We ran DFT (r2SCAN) on GaThSbO6 (space group P312) and found that its bulk modulus is 182 GPa.
When wolframite InTaO4 is calculated with r2SCAN+rVV10, the formation energy is -2.69 eV per atom.
We ran DFT (r2SCAN) on MnP-type PtGe(101) and found that its surface energy is 1.16 J/m².
When the (0001) surface of Pd3Te4 (space group P-3m1) is calculated with r2SCAN+rVV10, the work function is 4.84 eV.
We ran DFT (r2SCAN) on Ag2B2Te3Se(11-1) (space group C2) and found that its surface energy is 0.20 J/m².
We ran Boltzmann equation in r2SCAN+U, with Hf's mass set to 91.2 on CrHf2O6 (space group P-1) (temperature: 300, mass of: Hf, mass: 91.2) (remark: without scattering by spins) and found that its mean lattice thermal conductivity at 300 K by the Boltzmann equation in r2SCAN+U, with one element's mass changed is 12.43 W/(m K), its lattice thermal conductivity in its best direction at 300 K by the Boltzmann equation in r2SCAN+U, with one element's mass changed is 14.65 W/(m K), its lattice thermal conductivity in its worst direction at 300 K by the Boltzmann equation in r2SCAN+U, with one element's mass changed is 9.70 W/(m K), its ratio of the best direction's lattice thermal conductivity to the worst's at 300 K by the Boltzmann equation in r2SCAN+U, with one element's mass changed is 1.51, its mean lattice thermal conductivity with one isotope of each element at 300 K by the Boltzmann equation in r2SCAN+U, with one element's mass changed is 12.46 W/(m K) and its lattice thermal conductivity along a at 300 K by the Boltzmann equation in r2SCAN+U, with one element's mass changed is 14.38 W/(m K).
When Y4Zr3O12 (space group P-1) is calculated with r2SCAN+rVV10, the volume is 13.2 Å³ per atom.
When WCoB (space group Pnma) is calculated with DFT (r2SCAN), the shear modulus is 215 GPa and the Young's modulus is 537 GPa.
We ran Boltzmann equation in the hybrid HSE06, with Hg's mass set to 24.3 on Mg4HgS5 (space group R3m) (temperature: 300, mass of: Hg, mass: 24.3) and found that its share of the lattice thermal conductivity that is tunnelling between modes at 300 K by the Boltzmann equation in HSE06, with one element's mass changed is 1.84 %, its share of the heat-carrying phonons' scattering that is by four-phonon collisions at 300 K by the Boltzmann equation in HSE06, with one element's mass changed is 22.5 %, its free path beyond which half of the heat is carried at 300 K by the Boltzmann equation in HSE06, with one element's mass changed is 43.7 nm, its lattice thermal conductivity along a at 300 K by the Boltzmann equation in HSE06, with one element's mass changed is 15.67 W/(m K), its lattice thermal conductivity along b at 300 K by the Boltzmann equation in HSE06, with one element's mass changed is 15.67 W/(m K) and its lattice thermal conductivity along c at 300 K by the Boltzmann equation in HSE06, with one element's mass changed is 9.35 W/(m K).
When chalcopyrite InGaP2 is calculated with MPB, on r2SCAN with the gap of HSE06, the least pitch of two waveguides at 1550 nm is 1189 nm.
We ran DFT (r2SCAN) on Ca4YO(BO3)3(20-1) (space group Cm) and found that its surface energy is 0.79 J/m².
We ran r2SCAN+rVV10 on InSbTe3 (space group P2_1/m) and found that its bulk modulus is 30 GPa.